Computed values

monoclinic P21/c ZrO2 with uncompensated V_O on 3.12% of the O sites, epitaxially constrained to the polar phase's 0% biaxially strained (001) plane, in its own most stable orientation, Zr32O62 cell / r²SCAN+rVV10 (remark: not checked against measurements) / smallest of the three pseudocubic lattice parameters 5.063 Å / b_pc (a_pc ≤ b_pc ≤ c_pc) 5.263 Å / longest pseudocubic lattice constant 5.269 Å
dual cation-doped m-ZrO2 (P21/c) with La on 6.25% and Y on 6.25% of cation sites and charge-compensating vacancies on 3.12% of O sites, fully relaxed, single Zr28La2Y2O62 SQS / HSE (remark: not checked against measurements) / smallest of the three pseudocubic lattice parameters 5.199 Å / b_pc (a_pc ≤ b_pc ≤ c_pc) 5.239 Å / longest pseudocubic lattice constant 5.338 Å
tetragonal (P42/nmc) ZrO2 doped with 3.12 at.% Te (cation basis), fully relaxed, single Zr31TeO64 SQS / r²SCAN+rVV10 (remark: not checked against measurements) / smallest of the three pseudocubic lattice parameters 5.093 Å / b_pc (a_pc ≤ b_pc ≤ c_pc) 5.093 Å / longest pseudocubic lattice constant 5.213 Å
antipolar orthorhombic (Pbca) ZrO2 with Mo on 12.5% of the cation sites and compensating vacancies on 6.25% of the cation sites, stress-free, one quasi-random Zr26Mo4O64 cell / GGA-PBEsol (remark: not checked against measurements) / smallest of the three pseudocubic lattice parameters 4.973 Å / b_pc (a_pc ≤ b_pc ≤ c_pc) 5.062 Å / longest pseudocubic lattice constant 5.229 Å
antipolar orthorhombic (Pbca) ZrO2 with Ga on 12.5% of the cation sites and Ta on 12.5% of the cation sites, stress-free, one quasi-random Zr24Ga4Ta4O64 cell / GGA-PBEsol (remark: not checked against measurements) / smallest of the three pseudocubic lattice parameters 4.971 Å / b_pc (a_pc ≤ b_pc ≤ c_pc) 5.030 Å / longest pseudocubic lattice constant 5.194 Å
tetragonal (P42/nmc) HfO2 with Y on 12.5% of the cation sites, Ti on 6.25% of the cation sites and compensating vacancies on 3.12% of the O sites, stress-free, one quasi-random Hf26Y4Ti2O62 cell / GGA-PBEsol (remark: not checked against measurements; the tetragonal cell is distorted, and is tetragonal only on average) / smallest of the three pseudocubic lattice parameters 5.070 Å / b_pc (a_pc ≤ b_pc ≤ c_pc) 5.104 Å / longest pseudocubic lattice constant 5.112 Å
orthorhombic antipolar polymorph of ZrO2 with Pbca symmetry, in-plane cell vectors of the polar phase's (001) plane scaled by -1% biaxial strain, own orientation of lowest energy / LDA (remark: not checked against measurements) / smallest of the three pseudocubic lattice parameters 4.966 Å / b_pc (a_pc ≤ b_pc ≤ c_pc) 5.057 Å / longest pseudocubic lattice constant 5.161 Å
monoclinic P21/c HfO2 doped with 3.12% Ce on the cation sites, fully relaxed, single Hf31CeO64 SQS / LDA / smallest of the three pseudocubic lattice parameters 5.064 Å / b_pc (a_pc ≤ b_pc ≤ c_pc) 5.153 Å / longest pseudocubic lattice constant 5.225 Å
polar orthorhombic (Pca21) Hf0.5Zr0.5O2 with Ca on 3.12% of the cation sites and compensating vacancies on 1.56% of the O sites, epitaxially strained to the (111) plane of the polar phase at +2% biaxial strain, in its own lowest-energy orientation, single Zr16Hf15CaO63 SQS / GGA-PBEsol (remark: not checked against measurements) / smallest of the three pseudocubic lattice parameters 5.083 Å / b_pc (a_pc ≤ b_pc ≤ c_pc) 5.106 Å / longest pseudocubic lattice constant 5.287 Å
Ti-doped antipolar orthorhombic Pbca ZrO2 with 6.25% of the cation sites occupied by Ti, epitaxially strained to the (111) plane of the polar phase at +1% biaxial strain, in its own lowest-energy orientation, single Zr30Ti2O64 SQS / r²SCAN (remark: not checked against measurements) / smallest of the three pseudocubic lattice parameters 5.055 Å / b_pc (a_pc ≤ b_pc ≤ c_pc) 5.105 Å / longest pseudocubic lattice constant 5.287 Å
ZrO2:Sc,V (3.12 and 3.12 cat%, respectively) in the monoclinic P21/c phase, fully relaxed, single Zr30ScVO64 SQS / GGA-PBEsol (remark: not checked against measurements) / smallest of the three pseudocubic lattice parameters 5.120 Å / b_pc (a_pc ≤ b_pc ≤ c_pc) 5.188 Å / longest pseudocubic lattice constant 5.307 Å
Te-doped antipolar orthorhombic Pbca HfO2 with 6.25% of the cation sites occupied by Te, fully relaxed, single Hf30Te2O64 SQS / LDA (remark: not checked against measurements) / smallest of the three pseudocubic lattice parameters 4.967 Å / b_pc (a_pc ≤ b_pc ≤ c_pc) 5.022 Å / longest pseudocubic lattice constant 5.191 Å
P21/c monoclinic phase of HfO2 with In dopants at 18.8% of cation sites and charge-neutralizing O vacancies at 4.69% of sites, fully relaxed, single Hf26In6O61 SQS / LDA (remark: not checked against measurements) / smallest of the three pseudocubic lattice parameters 5.101 Å / b_pc (a_pc ≤ b_pc ≤ c_pc) 5.123 Å / longest pseudocubic lattice constant 5.249 Å
Al/Ta co-doped tetragonal Hf0.5Zr0.5O2 (P42/nmc) with 6.25% Al and 6.25% Ta on the cation sites, epitaxially strained to the (001) plane of the polar phase at -2% biaxial strain, in its own lowest-energy orientation, single Hf14Zr14Al2Ta2O64 SQS / GGA-PBEsol (remark: not checked against measurements; the tetragonal cell is distorted, and is tetragonal only on average) / smallest of the three pseudocubic lattice parameters 4.896 Å / b_pc (a_pc ≤ b_pc ≤ c_pc) 5.138 Å / longest pseudocubic lattice constant 5.248 Å
monoclinic P21/c HfO2 doped with 6.25% Si on the cation sites, epitaxially strained to the (001) plane of the polar phase at -2% biaxial strain, in its own lowest-energy orientation, single Hf30Si2O64 SQS / r²SCAN (remark: not checked against measurements) / smallest of the three pseudocubic lattice parameters 4.897 Å / b_pc (a_pc ≤ b_pc ≤ c_pc) 5.192 Å / longest pseudocubic lattice constant 5.347 Å
tetragonal (P42/nmc) Hf0.75Zr0.25O2 with Al on 12.5% of the cation sites and compensating vacancies on 3.12% of the O sites, stress-free, one quasi-random Hf21Zr7Al4O62 cell / r²SCAN (remark: not checked against measurements; the tetragonal cell is distorted, and is tetragonal only on average) / smallest of the three pseudocubic lattice parameters 5.050 Å / b_pc (a_pc ≤ b_pc ≤ c_pc) 5.053 Å / longest pseudocubic lattice constant 5.190 Å
HfO2 + 18.8 at.% Al (cation basis), orthorhombic Pbca, antipolar, with 4.69% of O sites empty to balance the dopant charge, fully relaxed, single Hf26Al6O61 SQS / r²SCAN (remark: not checked against measurements) / smallest of the three pseudocubic lattice parameters 5.018 Å / b_pc (a_pc ≤ b_pc ≤ c_pc) 5.018 Å / longest pseudocubic lattice constant 5.157 Å
tetragonal P42/nmc phase of ZrO2 with 12.5% Ce on cation sites, the dopants filling neighbouring cation planes one after another, planes normal to the polar phase's b axis, fully relaxed Zr28Ce4O64 supercell / r²SCAN / smallest of the three pseudocubic lattice parameters 5.139 Å / b_pc (a_pc ≤ b_pc ≤ c_pc) 5.142 Å / longest pseudocubic lattice constant 5.260 Å
P21/c monoclinic phase of HfO2 with Sc dopants at 12.5% of cation sites and charge-neutralizing O vacancies at 3.12% of sites, epitaxially strained to the (111) plane of the polar phase at +2% biaxial strain, in its own lowest-energy orientation, single Hf28Sc4O62 SQS / LDA (remark: not checked against measurements) / smallest of the three pseudocubic lattice parameters 4.897 Å / b_pc (a_pc ≤ b_pc ≤ c_pc) 5.042 Å / longest pseudocubic lattice constant 5.259 Å
Al/V co-doped tetragonal ZrO2 (P42/nmc) with 9.38% Al and 9.38% V on the cation sites, fully relaxed, single Zr26Al3V3O64 SQS / GGA-PBEsol (remark: not checked against measurements; the tetragonal cell is distorted, and is tetragonal only on average) / smallest of the three pseudocubic lattice parameters 5.013 Å / b_pc (a_pc ≤ b_pc ≤ c_pc) 5.015 Å / longest pseudocubic lattice constant 5.236 Å
monoclinic (P21/c) HfO2 with Gd on 12.5% of the cation sites and compensating vacancies on 3.12% of the O sites, clamped to the polar phase's (001) plane at 0% biaxial strain, in its own lowest orientation, one quasi-random Hf28Gd4O62 cell / LDA (remark: not checked against measurements) / smallest of the three pseudocubic lattice parameters 5.024 Å / b_pc (a_pc ≤ b_pc ≤ c_pc) 5.198 Å / longest pseudocubic lattice constant 5.257 Å
P21/c monoclinic phase of HfO2 with In dopants at 6.25% of cation sites and charge-neutralizing O vacancies at 1.56% of sites, epitaxially strained to the (001) plane of the polar phase at +2% biaxial strain, in its own lowest-energy orientation, single Hf30In2O63 SQS / LDA (remark: not checked against measurements) / smallest of the three pseudocubic lattice parameters 5.079 Å / b_pc (a_pc ≤ b_pc ≤ c_pc) 5.087 Å / longest pseudocubic lattice constant 5.287 Å
tetragonal (P42/nmc) HfO2 doped with 6.25 at.% Ti (cation basis), epitaxially strained to the (001) plane of the polar phase at -3% biaxial strain, in its own lowest-energy orientation, single Hf30Ti2O64 SQS / GGA-PBEsol (remark: not checked against measurements; the tetragonal cell is distorted, and is tetragonal only on average) / smallest of the three pseudocubic lattice parameters 4.849 Å / b_pc (a_pc ≤ b_pc ≤ c_pc) 5.062 Å / longest pseudocubic lattice constant 5.272 Å
tetragonal P42/nmc Hf0.5Zr0.5O2 with N occupying 3.12% of anion sites and compensating V_O on 1.56% of O sites, fully relaxed, single Hf16Zr16O61N2 SQS / GGA-PBEsol (remark: not checked against measurements) / smallest of the three pseudocubic lattice parameters 5.063 Å / b_pc (a_pc ≤ b_pc ≤ c_pc) 5.068 Å / longest pseudocubic lattice constant 5.154 Å
Gd-doped tetragonal (P42/nmc) Hf0.5Zr0.5O2 with Gd on 6.25% of cation sites and compensating vacancies on 1.56% of O sites, epitaxially strained to the (001) plane of the polar phase at 0% biaxial strain, in its own lowest-energy orientation, single Hf15Zr15Gd2O63 SQS / GGA-PBEsol (remark: not checked against measurements) / smallest of the three pseudocubic lattice parameters 5.053 Å / b_pc (a_pc ≤ b_pc ≤ c_pc) 5.094 Å / longest pseudocubic lattice constant 5.259 Å
P21/c monoclinic phase of Hf0.5Zr0.5O2 with B dopants at 6.25% of cation sites and charge-neutralizing O vacancies at 1.56% of sites, fully relaxed, single Hf15Zr15B2O63 SQS / r²SCAN (remark: not checked against measurements) / smallest of the three pseudocubic lattice parameters 5.132 Å / b_pc (a_pc ≤ b_pc ≤ c_pc) 5.171 Å / longest pseudocubic lattice constant 5.330 Å
antipolar Pbca HfO2 co-doped with 12.5% Nb on the cation sublattice and 6.25% N on the anion sublattice, fully relaxed, single Hf28Nb4O60N4 SQS / r²SCAN+rVV10 (remark: not checked against measurements) / smallest of the three pseudocubic lattice parameters 4.974 Å / b_pc (a_pc ≤ b_pc ≤ c_pc) 5.041 Å / longest pseudocubic lattice constant 5.211 Å
germanium-substituted ZrO2 in the antipolar Pbca structure with a dopant cation fraction of 12.5% and plane-by-plane filling of contiguous cation planes normal to the polar cell's b axis, fully relaxed Zr28Ge4O64 supercell / r²SCAN+rVV10 (remark: not checked against measurements) / smallest of the three pseudocubic lattice parameters 5.002 Å / b_pc (a_pc ≤ b_pc ≤ c_pc) 5.062 Å / longest pseudocubic lattice constant 5.226 Å
monoclinic (P21/c) ZrO2 with S on 3.12% of the anion sites, fully relaxed Zr32O62S2 supercell / LDA (remark: not checked against measurements) / smallest of the three pseudocubic lattice parameters 5.097 Å / b_pc (a_pc ≤ b_pc ≤ c_pc) 5.194 Å / longest pseudocubic lattice constant 5.238 Å
tetragonal (P42/nmc) ZrO2 with Ba on 3.12% of the cation sites and compensating vacancies on 1.56% of the O sites, clamped to the polar phase's (001) plane at -2% biaxial strain, in its own lowest orientation, one quasi-random Zr31BaO63 cell / GGA-PBEsol (remark: not checked against measurements) / smallest of the three pseudocubic lattice parameters 4.951 Å / b_pc (a_pc ≤ b_pc ≤ c_pc) 5.170 Å / longest pseudocubic lattice constant 5.222 Å
P21/c monoclinic phase of ZrO2 with Ga dopants at 6.25% of cation sites and charge-neutralizing O vacancies at 1.56% of sites, epitaxially strained to the (001) plane of the polar phase at +1% biaxial strain, in its own lowest-energy orientation, single Zr30Ga2O63 SQS / r²SCAN (remark: not checked against measurements) / smallest of the three pseudocubic lattice parameters 5.112 Å / b_pc (a_pc ≤ b_pc ≤ c_pc) 5.192 Å / longest pseudocubic lattice constant 5.333 Å
monoclinic (P21/c) HfO2 with La on 6.25% of the cation sites, compensating vacancies on 1.56% of the O sites and uncompensated vacancies on 3.12% of the O sites, stress-free, one quasi-random Hf30La2O61 cell / GGA-PBEsol (remark: not checked against measurements) / smallest of the three pseudocubic lattice parameters 5.101 Å / b_pc (a_pc ≤ b_pc ≤ c_pc) 5.205 Å / longest pseudocubic lattice constant 5.266 Å